First-principles data

SiCl(ads) on Mo(321), 1.11 nm² cell | rev-vdW-DF2 | mean formation energy per adsorbate (7.2 per nm², against SiH4(g), HCl(g) and H2(g)) -2.54 eV | mean formation energy per adsorbate (9.0 per nm², against SiH4(g), HCl(g) and H2(g)) -2.29 eV | mean formation energy per adsorbate (9.9 per nm², against SiH4(g), HCl(g) and H2(g)) -2.15 eV
CHC(ads) → C2(ads) + H(ads) on Si-terminated Mo₃Si(110) | rev-vdW-DF2 (remark: this method missed its lab check) | activation barrier from the adsorbed reactant 0.95 eV
vacancy–impurity pair (Al vacancy, O on the N site) at the 180° (112̄0) domain wall in wurtzite-phase AlN, the armchair inversion boundary, charge -2, defect at (0.333, 0.667, 0) and (0.333, 0.667, -0.5) of the non-polar parent's cell, one defect per 107 Å² of wall | r²SCAN+rVV10 | shortest bond of O (at its best place at the wall) 1.81 Å | Bader charge of O (at its best place at the wall) -1.76 e | shortest bond of O (in its preferred domain) 1.82 Å | Bader charge of O (in its preferred domain) -1.76 e
individual Ti atom on a free-standing 1H-WS₂ membrane with a hole of one W atom and the six S atoms bonded to it | RPBE on r²SCAN+rVV10 geometries (remark: not checked against measurements; the empty opening is metastable; leaving the opening costs more) | barrier to pass through the sheet from where it lands 0.18 eV
dried a-SiO₂ with strained, exposed Si sites and 1.4 free OH/nm², HfCl4 adsorbed, 1.45 nm² cell | r²SCAN+rVV10 (remark: one patch of a glass that a learned potential made; the slab has a lower form) | shortest distance from the molecule's Hf to the surface's O 2.30 Å | shortest distance from the molecule's Cl to the surface's H 2.40 Å | net Bader charge of the adsorbed molecule -0.02 e
e + SiH₂FI → F + SiH₂I+ + 2e (dissociative ionization, gas phase) | ωB97M-V//ωB97X-D3(BJ) (remark: not checked against measurements) | thermochemical threshold energy at 0 K 13.99 eV
surface reaction CF₃_ads → CF₂_ads + F_ads on single-crystal Ir(211) | rev-vdW-DF2 (remark: not checked against measurements) | reaction energy (each species adsorbed separately) -0.78 eV
CaSi in Cmcm, Ca vacancy | DFT-PBEsol (remark: the same calculation in r2SCAN missed its lab check on diffusion in compounds) | effective formation energy (stoichiometric crystal at 300 °C) 1.57 eV
RhSi in Pnma, interstitial O diffusion | PBEsol on rescaled r²SCAN geometries (remark: not checked against measurements) | migration barrier for diffusion along [010] (without zero-point energy) 0.21 eV | migration barrier for diffusion along [010] (with zero-point energy from r2SCAN) 0.18 eV
amorphous In₂O₃ (a-In₂O₃), In atom (neighbours O at 2.03, 2.12, 2.26 and 2.27 Å; H at 1.74 Å; nearest metal In at 3.15 Å; 1.74 Å from the defect) at an O vacancy holding two H (charge 0; as two H on metals; the missing O was bonded to 4 In; nearest metals In at 2.1 Å, In at 2.4 Å, In at 2.7 Å, In at 2.8 Å and In at 3.5 Å) | HSE06 ΔSCF on r²SCAN geometries (remark: not checked against measurements; a learned potential made the glass; includes a lasting rearrangement of the glass) | core-level In 3d binding-energy shift (relative to its element's mean in the defect-free film) 0.36 eV
dissociative electron capture by gaseous CF₃OH to form the CF₃⁻ anion and neutral OH, parent molecule: trifluoromethanol | ωB97M-V//ωB97X-D3(BJ) (remark: not checked against measurements) | thermochemical threshold energy at 0 K 3.07 eV
polar orthorhombic (Pca21) HfO2 with Ca on 3.12% of the cation sites and compensating vacancies on 1.56% of the O sites, stress-free, one quasi-random Hf31CaO63 cell | DFT-r2SCAN (remark: not checked against measurements) | mean optical permittivity 4.65